Within rev-vdW-DF2//r2SCAN+rVV10, the reaction HfCpCl3 → C5H4Cl3Hf* + H* (by C-H scission, with the H going to the surface's N; HfCpCl3 = trichloro(cyclopentadienyl)hafnium) on TiN (100), bare (A = 1.16 nm² per cell) (remark: not checked against measurements) is found to have a ΔE<sub>rxn</sub> (separated reactants → adsorbed products) of -1.27 eV.
the reaction Ru(acac)3* + O* → Ru(acac)2* + CH3C(O)2CHC(CH3)O* on Ru(10-15) (acac: acetylacetonate) was studied in optB88-vdW//rev-vdW-DF2 (remark: this method puts whole depositions too far uphill), where its ΔE<sub>rxn</sub> (species adsorbed separately) equals -0.47 eV.
Within r2SCAN+rVV10//rev-vdW-DF2, the reaction CH2* → CH* + H* on Si-terminated hexagonal MoSi2(10-11) (remark: not checked against measurements) is found to have a ΔE<sub>rxn</sub> (species adsorbed separately) of 0.08 eV.
Within r2SCAN+rVV10, the reaction O-Hf(OMe)3* → O-HfH(OMe)2* + H2C=O (β-hydride elimination; following O-H* + Hf(OMe)4 → O-Hf(OMe)3* + MeOH; the grafted Hf is bonded to one O and one OH of the surface) on α-cristobalite SiO2(101) with 4.9 single silanols per nm² (1.63 nm² cell) (remark: not checked against measurements) is found to have an E<sub>rxn</sub> to fully separated products of 3.12 eV, a ΔE<sub>rxn</sub> (adsorbed products, before desorption) of 2.35 eV and an E<sub>des</sub> of the gaseous product of 0.76 eV.